{"compound": "SnPtTb", "space_group": "#62", "method": "r²SCAN", "energy of formation [eV per atom]": -1.2}
{"compound": "PbYBa (001)", "space_group": "#129", "method": "GGA-PBE", "surface energy [J/m²]": 0.2}
{"compound": "BaSr2SiO5", "space_group": "I4/mcm", "system": "ion: Cu, by: interstitial, directions: 1", "method": "r2SCAN (on a learned potential's structures, which DFT didn't relax again where its forces were small, with any size correction from that potential's own relaxations)", "migration barrier for interstitial Cu [eV]": 0.62}
{"compound": "TlPd2Tm3Dy2", "space_group": "#121", "method": "r²SCAN", "density [g/cm³]": 10.38, "energy above competing phases [meV/atom]": 19, "states at Fermi level [per eV per atom]": 0.91}
{"compound": "TiS2O7", "space_group": "#147", "method": "r²SCAN", "volume [Å³ per atom]": 13}
{"compound": "NbN-gated AlN/GaN heterostructure (ε = −2.4%, barrier thickness 8 ML, In at channel plane 3)", "method": "LDA", "remark": "planes in order from the GaN", "sheet density [10¹²/cm²]": 20.4, "mean barrier height [eV]": 1.95, "least buckling of a nitride plane [Å]": 0.58, "depth of the electron gas [Å]": 5.63, "subband splitting [eV]": 1.21}
{"compound": "SiC doped with N to 3×10¹³ cm⁻³ at a strain of +0.15%", "method": "effective-mass theory with HSE06 parameters and dopant level", "binding energy [meV]": 44.9}
{"compound": "Al5Pt3NiDy", "space_group": "#8", "method": "r²SCAN", "energy of formation [eV per atom]": -0.9}
{"compound": "SnF3", "space_group": "#148", "method": "HSE", "calculated band gap [eV]": 4.4}
{"compound": "GaN: GaN with 1 C, 1 Mg and 1 H added, and 1 Ga and 2 N removed, structure 9ba605", "method": "PBEsol", "energy from the start [eV]": -1.60}
{"compound": "diamond (C) containing 10^19.7 B atoms/cm³ after growth at 1700 °C", "method": "HSE (25% exact exchange, 33% in cubic BN)", "acceptor level [eV]": 0.318}
{"compound": "HgNaCl3", "space_group": "#62", "method": "HSE06+D3", "calculated least direct gap [eV]": 4.08, "density [g/cm³]": 4.39, "energy above competing phases [meV/atom]": 33}
{"compound": "Cu3CsO2", "space_group": "#164", "method": "r2SCAN+rVV10", "net moment [μB per atom]": 0.0}
{"compound": "ReNbO6 (100)", "space_group": "#5", "method": "band alignment in G0W0 (on r2SCAN's bands)", "ionisation energy by G0W0 [eV]": 9.09, "electron affinity by G0W0 at the most stable face [eV]": 6.23}
{"compound": "Mo2LuRbO8", "space_group": "#164", "method": "HSE", "calculated band gap [eV]": 5.6}
{"compound": "KIr2P2", "space_group": "I4/mmm", "method": "GGA-PBE", "energy of formation [eV per atom]": -0.6}
{"compound": "Hf(HPO3)2", "space_group": "P21/c", "method": "r2SCAN+rVV10", "energy of formation [eV per atom]": -2.4}
{"compound": "CuLa2O4", "space_group": "#64", "method": "r²SCAN", "net moment [μB per atom]": 0.0}
{"compound": "CaO2", "space_group": "#15", "method": "r2SCAN+rVV10", "density [g/cm³]": 3.28, "energy above competing phases [meV/atom]": -19, "cohesive energy [eV/atom]": 4.86, "observed": "CaO2 (I4/mmm): density = 3.23 g/cm³"}
{"compound": "TiIr", "space_group": "Cmcm", "system": "(001) surface", "method": "GGA-PBE", "surface energy [J/m²]": 2.2}
{"compound": "CdTe: CdTe with 1 As and 3 Se added, and 3 Te removed, in charge state +1, structure c72f95", "method": "PBEsol", "energy from the start [eV]": 0.15}
{"compound": "Ga4V2Zr", "space_group": "#139", "method": "r²SCAN", "energy of formation [eV per atom]": -0.5}
{"compound": "AlTl2LiF6", "space_group": "#225", "method": "r2SCAN+rVV10", "volume [Å³ per atom]": 13}
{"compound": "CrB-type YbSi (131)", "space_group": "#63", "method": "r2SCAN+rVV10", "surface energy [J/m²]": 1.3}